DFT results

* pyrochlore Y2Mo2O7: DFT-r2SCAN electronic density of states near the Fermi level (within about 0.4 eV) 0.224 states/eV per atom, spin polarization P close to the Fermi level 99.98 %, largest single-site spin moment (m_max) 1.324 μ_B